According to PET-MAD, monoclinic Pt2Sb3Te (P2_1, no. 4) (temperature: 1200) has a thermal expansion anisotropy (α_max − α_min along the cell axes) from 300 K to 1200 K in MD with a universal potential of 0.5 ×10⁻⁶ K⁻¹.